Computed values

Task: estimate the PET-OMat-S (machine-learned potential) result for Pb4Sn4S4TeSe3 (Cm) (remark: doubtful: the cells may differ in a second way, such as a distortion that only some of them made, so their differences needn't come from the stated change).
Answer: enthalpy of mixing ΔH_mix from the R-3m end members PbSnSSe and PbSnSTe 2.737 meV per atom

Task: estimate the PBEsol result for monoclinic Pb₂Sn₂S₂TeSe (C2/m) (remark: doubtful: the cell and its end members may not have kept one structure).
Answer: enthalpy of mixing ΔH_mix from the R-3m end members PbSnSSe and PbSnSTe 10.67 meV per atom